formula, space group, theory, result
Ag2HgGeTe2S2, C2, r²SCAN+rVV10, mean atoms-in-molecules (AIM) basin volume for Ag 22.4 Å³; mean atoms-in-molecules (AIM) basin volume for Hg 27.2 Å³; mean atoms-in-molecules (AIM) basin volume for Ge 16.8 Å³; mean atoms-in-molecules (AIM) basin volume for Te 35.6 Å³; mean atoms-in-molecules (AIM) basin volume for S 25.7 Å³
monoclinic C₁₅H₂₀O₃, "Cc, No. 9", r²SCAN+rVV10, mean atoms-in-molecules (AIM) basin volume for C 8.0 Å³; mean atoms-in-molecules (AIM) basin volume for H 6.8 Å³; mean atoms-in-molecules (AIM) basin volume for O 15.6 Å³
hexagonal Hf₃NiRh₂Ga₃, "P6̄2m, No. 189", r2SCAN, mean atoms-in-molecules (AIM) basin volume for Hf 13.4 Å³; mean atoms-in-molecules (AIM) basin volume for Ni 14.9 Å³; mean atoms-in-molecules (AIM) basin volume for Rh 21.0 Å³; mean atoms-in-molecules (AIM) basin volume for Ga 15.9 Å³
tetragonal Hf₂NbRh, "P4/mmm, No. 123", r2SCAN, mean atoms-in-molecules (AIM) basin volume for Hf 15.2 Å³; mean atoms-in-molecules (AIM) basin volume for Nb 19.8 Å³; mean atoms-in-molecules (AIM) basin volume for Rh 22.9 Å³
triclinic MnFe₃V₂(PO₄)₆, "P1, No. 1", r²SCAN+U, mean atoms-in-molecules (AIM) basin volume for Mn 7.8 Å³; mean atoms-in-molecules (AIM) basin volume for Fe 7.6 Å³; mean atoms-in-molecules (AIM) basin volume for V 9.0 Å³; mean atoms-in-molecules (AIM) basin volume for P 2.8 Å³; mean atoms-in-molecules (AIM) basin volume for O 14.9 Å³
tetragonal Ba₂PtO₄, "I4/mmm, No. 139", r2SCAN, mean atoms-in-molecules (AIM) basin volume for Ba 23.0 Å³; mean atoms-in-molecules (AIM) basin volume for Pt 12.1 Å³; mean atoms-in-molecules (AIM) basin volume for O 13.0 Å³
LiMgPdSn-type MnFeCoGe, -, r2SCAN, mean atoms-in-molecules (AIM) basin volume for Mn 10.8 Å³; mean atoms-in-molecules (AIM) basin volume for Fe 11.3 Å³; mean atoms-in-molecules (AIM) basin volume for Co 11.7 Å³; mean atoms-in-molecules (AIM) basin volume for Ge 14.7 Å³
trigonal AcRhSnO₆, "P3̄1c, No. 163", r2SCAN, mean atoms-in-molecules (AIM) basin volume for Rh 10.2 Å³; mean atoms-in-molecules (AIM) basin volume for Ac 22.8 Å³; mean atoms-in-molecules (AIM) basin volume for Sn 10.1 Å³; mean atoms-in-molecules (AIM) basin volume for O 14.7 Å³
monoclinic SrV(AsO₄)₂, "C2/m, No. 12", r²SCAN+U, mean atoms-in-molecules (AIM) basin volume for Sr 17.8 Å³; mean atoms-in-molecules (AIM) basin volume for V 6.8 Å³; mean atoms-in-molecules (AIM) basin volume for As 7.8 Å³; mean atoms-in-molecules (AIM) basin volume for O 15.2 Å³
tetragonal Zr₈ZnC₄, "I4/m, No. 87", r2SCAN, mean atoms-in-molecules (AIM) basin volume for Zr 16.8 Å³; mean atoms-in-molecules (AIM) basin volume for Zn 28.2 Å³; mean atoms-in-molecules (AIM) basin volume for C 15.1 Å³
SrCaPdAu, Amm2, r2SCAN, mean atoms-in-molecules (AIM) basin volume for Sr 19.9 Å³; mean atoms-in-molecules (AIM) basin volume for Ca 15.6 Å³; mean atoms-in-molecules (AIM) basin volume for Pd 34.2 Å³; mean atoms-in-molecules (AIM) basin volume for Au 35.5 Å³
YB6, Pm-3m, r2SCAN, mean atoms-in-molecules (AIM) basin volume for Y 15.1 Å³; mean atoms-in-molecules (AIM) basin volume for B 8.9 Å³